Calculated properties

Calculations on oxygen interstitial close to the amorphous Al2O3/amorphous InGa3Zn2O8 interface (6.4 Å into the amorphous InGa3Zn2O8 from interface 2, bonded to 1 O at charge +2, bonded to 1 Ga + 2 In + 1 Zn at charge -2) with TASK (remark: one site in one model; the glass itself may hold the carrier; the defect moves or rebonds away from this site; the same calculation in HSE06 missed its lab check) yield a (+1/0) charge transition level above the a-InGa3Zn2O8 VBM of 0.28 eV and a (0/-2) charge transition level above the a-InGa3Zn2O8 VBM of 0.54 eV.
With HSE06, we obtain for oxygen vacancy with incorporated hydrogen near the interface between amorphous HfO2 and the amorphous InGa3Zn2O8 beneath it (at a depth of 0.2 Å in amorphous HfO2 from interface 1) (remark: one site in one model; one charge is only metastable; the glass itself may hold the carrier; the passivant doesn't stay bonded at the defect; its depth differs with its charge; this method missed its lab check) a (+3/+1) charge transition level above the a-InGa3Zn2O8 VBM of 3.76 eV.